Computed values

With RPBE on rescaled rev-vdW-DF2 geometries, we obtain for Zn in place of one Ir atom 2.2 Å below the stepped Ir(211) surface (remark: the same calculation in rev-vdW-DF2 missed its lab check on pure metals) an energy to replace one iridium atom with zinc using the elemental solids as reservoirs of -0.39 eV and a segregation energy relative to the equivalent site 4.6 Å below the surface (negative if this site is favored) of -0.49 eV.

With binary-encounter-Bethe (BEB) theory on Hartree-Fock orbitals with an ωB97M-V threshold, we obtain for gaseous MoI2 (name: molybdenum diiodide) (remark: not checked against measurements; Hartree-Fock's electronic state may differ from DFT's) a peak value of the total electron ionisation cross-section Q_ion of 15.4 Å² and a position of the maximum in the electron ionisation cross-section of 56 eV.

Calculations on an isolated pair of neutral Ga and Au atoms (lowest electronic state found, classical scattering by the repulsive part of the potential, by centre-of-mass energy) with scalar-relativistic MP2 (remark: not checked against measurements) yield a transport cross-section σtr at E = 100 eV of 4.70 Å² and a transport cross-section σtr at E = 300 eV of 3.07 Å².

With LAK on r2SCAN geometries, we obtain for an O atom (bonded to 2 In and 2 Zn; 2.51 Å from the defect) at interstitial H (charge +1; as a hydroxyl; nearest metals Ga at 2.4 Å, Zn at 2.5 Å, Zn at 2.6 Å, Zn at 3.1 Å and Ga at 3.2 Å) in amorphous oxide with a metal composition of In:Ga:Zn = 5:1:3 (remark: such values missed their lab check; a learned potential made the glass; includes a lasting rearrangement of the glass; the sign means little, as η is near 1) a ¹⁷O quadrupole coupling constant (C_Q) of -1.24 MHz.

Calculations on the gas-phase DEA reaction CClBr + e⁻ → CCl + Br⁻ with CCSD(T)//ωB97X-D3(BJ) (remark: not checked against measurements) yield a thermochemical reaction threshold ΔE(0 K) of -0.68 eV.

With ωB97M-V/SMD//B3LYP-D4, we obtain for the aqueous cleavage of the Sb-O bond of Sb(OH)2-OSb(OH)2 (a cluster model of the native oxide of a III-V compound of Sb) by HCl (explicit solvation by 3 extra waters, 1 molar etchant in preassociated form, associative channel) (remark: this method missed its lab check) a G(reactant complex) − G(separated reactants) at 25 °C of 0.4 kJ/mol, a free energy of intermediate 1 (adduct) at 25 °C with respect to the separated reactants of 9.4 kJ/mol, a ΔG of TS2 vs. separated reactants (H transfer, 25 °C) of 12.5 kJ/mol, a ΔG of the second intermediate vs. separated reactants (adduct, 25 °C) of -9.8 kJ/mol and a G_rel of the product complex (25 °C, reference: infinitely separated reactants) of -7.0 kJ/mol.

With RPBE on rescaled r2SCAN geometries, we obtain for an extra O atom in amorphous W2C (in one cell, at the highest saddle of the easiest endless path, with nearby atoms W 1.97, W 2.02, C 2.15, W 2.19, W 2.37 Å away, without zero-point energy) (remark: not checked against measurements; an unconverged hop may be higher; for H in metallic glasses such barriers are mostly above the measured ones; a learned potential made the glass) an activation energy for permeation per atom relative to triplet O₂ gas of 0.41 eV and an activation energy for diffusion of 1.87 eV.

Calculations on an In atom (bonded to 4 O and 1 H; to 5 O without the defect; 1.88 Å from the defect) at an O vacancy holding two H (charge 0; as two H on metals; the missing O was bonded to 2 In and 2 Zn; nearest metals In at 2.1 Å, Zn at 2.2 Å, Zn at 2.3 Å, In at 2.3 Å and Zn at 3.3 Å) in amorphous indium zinc oxide with an atomic In:Zn ratio of 2:1 with HSE06 on r2SCAN geometries (remark: such values missed their lab check, which had only other elements; a learned potential made the glass) yield a ¹¹⁵In quadrupolar coupling constant C_Q of 274 MHz.

With one-shot HSE06 on r2SCAN+rVV10 orbitals and geometries, we obtain for a substrate-free film of 10 cation layers cut parallel to (112̄0) from a wurtzite-type GaN crystal (P63mc) (1 H₂O adsorbed on each surface per 29 Å² cell) (remark: not checked against measurements; sensitive to the arrangement of H; the k-mesh can miss a band edge) an E_vac − E_VBM averaged over both surfaces of 7.52 eV, an average electron affinity (EA) of the top and bottom surfaces of 4.31 eV and a theoretical energy band gap (counting any surface states) of 3.21 eV.

With HSE06, we obtain for interstitial Mg in quartz (O₂Si) (#154) (in the most stable geometry along its diffusion pathway) (remark: not checked against measurements) a minimum eigenvalue of the elastic dipole tensor P(q = +2), electron chemical potential at the VBM (positive for a defect that expands the host) of -3.7 eV, an intermediate principal double-force moment of the defect (elastic dipole, positive = expansive), charge +2, Fermi level at the top of the valence band of -1.3 eV and a P_max(q = +2, EF = E_VBM), largest eigenvalue of the elastic dipole tensor (positive = expansion) of 3.6 eV.

Calculations on pristine InP(110) after adsorption of 8.2 HCl/nm² (1.47 nm² surface cell) with r2SCAN+rVV10 (remark: a rebuilt layer, which a real surface needn't reach; from a provisional projection) yield a mean ICOHP of the intact P–In back bonds before modification, for surface P bonded to 1 H of the added atoms of -4.66 eV and a mean ICOHP of the intact P–In back bonds after modification, for surface P bonded to 1 added H of -4.39 eV.

With ωB97M-V without VV10//ωB97X-D3(BJ), we obtain for gaseous SiMe2Et (name: ethyldimethylsilicon) a magnitude of the dipole moment of 0.67 D.